DFT results

Cu2Sb in I4/mmm
functional: r2SCAN
density: 8.55 g/cm³
energy above competing phases: 33 meV/atom
cohesive energy: 3.41 eV/atom
states at Fermi level: 0.34 per eV per atom
measured: Cu2Sb (P4/nmm): density 8.339 g/cm³

GaPBr in P-3m1
functional: r2SCAN+rVV10
density: 4.03 g/cm³
energy above competing phases: 27 meV/atom
cohesive energy: 3.29 eV/atom

SnF2 in Fdd2
functional: r2SCAN, of the electrons alone, at long wavelengths
refractive index: 1.754
birefringence: 0.181

KTi3Bi3Te in R-3m
functional: r2SCAN
volume: 26.9 Å³ per atom

TlBF4 in I41/amd
functional: r2SCAN
calculated least direct gap: 6.35 eV

Hg3Ta2O2F8 in P1
functional: r2SCAN+rVV10 with independent particles and HSE06's gap, where absorption reaches 1 per μm
remark: by direct transitions alone, 0.03 eV above the indirect gap
photon energy at which absorption reaches 1 per μm: 2.26 eV

LiIrO3 in R3c, wavelength: 633, thickness: 200
functional: PBEsol, from the optical spectrum
plasma energy of the free electrons: 3.02 eV

PbNiF8 in R-3
functional: the Bethe-Salpeter equation (on r2SCAN's bands)
binding energy of the lowest singlet exciton by the Bethe-Salpeter equation: 2.005 eV
height of the first bright exciton above the lowest singlet: 1382 meV
total oscillator strength of the first bright exciton: 0.12 per nm³
best-polarised oscillator strength of the first bright exciton: 0.4 per nm³
height of the lowest singlet exciton above the lowest triplet: 565.2 meV

GaGeS in R-3m
functional: HSE06
calculated band gap: 0.78 eV

SrPtTl2 in Cmcm
functional: PBEsol with the coupling to phonons
Sommerfeld coefficient γ: 7.52 mJ/(mol K²)

RbIBr2 in C2/m
functional: a learned potential, harmonic, on a structure that the potential relaxed and DFT didn't
lowest optical phonon at Γ (negative if imaginary) by a learned potential: 52 cm⁻¹
highest phonon at Γ without the LO shift by a learned potential: 176 cm⁻¹
lowest phonon among the waves that double the cell (negative if imaginary) by a learned potential: 17 cm⁻¹
most imaginary phonon (negative, or 0 if there is none) by a learned potential: 0 cm⁻¹
top of the phonon spectrum by a learned potential: 233 cm⁻¹
mean phonon frequency by a learned potential: 81 cm⁻¹

ZrCl2 in P-6m2
functional: HSE06+D3
calculated least direct gap: 2.19 eV
density: 4.11 g/cm³
energy above competing phases: 24 meV/atom

Bi2O2S in Cmce
functional: r2SCAN+rVV10
formation energy: -1.11 eV per atom

TcIrPtBe in P4mm
functional: r2SCAN
density: 16.16 g/cm³
energy above competing phases: 100 meV/atom
cohesive energy: 6.17 eV/atom
states at Fermi level: 0.38 per eV per atom

NiSbTe in P3m1
functional: r2SCAN+rVV10
mean absorption of a small sphere in water from 700 to 1350 nm: 4.6 μm² per μm³
mean absorption of a small sphere in water from 400 to 700 nm: 15.1 μm² per μm³

Li2Ca(SO4)2 in C2/c
functional: r2SCAN
formation energy: -2.17 eV per atom

NiPd2Be3 in P4/mmm
functional: PBEsol
net magnetic moment: 0.00 μB per atom

BaPt2Al2 in I4/mmm, wavelength: 633, thickness: 10
functional: PBEsol, from the optical spectrum
plasma energy of the free electrons: 5.21 eV

Cs3Sb2I6Br3 in R3m
functional: r2SCAN+rVV10
volume: 41.9 Å³ per atom

ScPtAl in Pnma
functional: r2SCAN
formation energy: -1.23 eV per atom

NaCa4Be5Si5 in P-6m2
functional: anisotropic Eliashberg theory in r2SCAN
superconducting temperature by anisotropic Eliashberg theory in r2SCAN: 2.1 K

ThU3B8 in P6/mmm
functional: PBEsol, at 300 K with vibrations
volume at 300 K with vibrations by PBEsol: 11.41 Å³ per atom

D022 VAl3 in I4/mmm
functional: PBE
net magnetic moment: 0.00 μB per atom

YCCl in C2/m
functional: r2SCAN+rVV10
width of the clear window above the lowest plasmon: 0.02 eV
width of the hyperbolic range of photon energy: 2.17 eV
chroma C*: 15
lightness L*: 65
redness a*: 0.00
yellowness b*: 15